Calculated properties

## adsorbate-free α-Al2O3(0001), band of the rock of CH3 bonded to Si (the higher in wavenumber of 2 such; 2 modes per cell) at the reacting site after the step SiMe2(NMe2)2 → SiMe2(NMe2)* + NMe2*, 1.4 nm² per periodic cell
DFT-PBEsol results
remark: not checked against measurements; other bonds also changed, which the equation doesn't show; the product may have lower forms; rough, from few k-points
infrared band strength per cell, summed over the two in-plane axes: 160 km/mol

## α-cristobalite SiO2(101) with 4.9 single silanols per nm², band of the Si-O stretch of OH bonded to Si (3 modes per cell) at the reacting site after the step O-HfCl3* + MeNH2 → O-HfCl2(NHMe)* + HCl (earlier: HfCl4 binds at O-H and loses Cl as HCl), 1.6 nm² cell
r2SCAN+rVV10 results
remark: not checked against measurements; the product may have lower forms
out-of-plane IR intensity per cell: 89 km/mol